| crystal | space group | theory | net spin moment [μB/atom] |
|---|---|---|---|
| AgMnTe2 | R-3m, #166 | r2SCAN | 1.00 |
| NaSr3OsO6 | R-3c, #167 | r2SCAN | 0.00 |
| Ni3CrSe2S2 | Cmm2 | r2SCAN | 0.22 |
| MnRuRhSb | F-43m, #216 | r2SCAN | 1.25 |
| Ba9In4H | I4/m | r2SCAN | 0.03 |
| Hf3Co2Rh | P4/mmm | r2SCAN | 0.42 |
| CoF2 (cobalt fluoride) | Pbcn, #60 | r2SCAN+U | 0.00 |
| CsAgRu2O8 | R-3, #148 | r2SCAN | 0.17 |